Simulation summary

ordered InAl0.5Ga0.5O3 (space group #146) was studied in PBE, where its InGaO3–InAlO3 mixing energy (R3c endmembers as reference) equals 3.854 meV per atom and its highest Γ-point phonon frequency of the simulation cell equals 628.4 cm-1.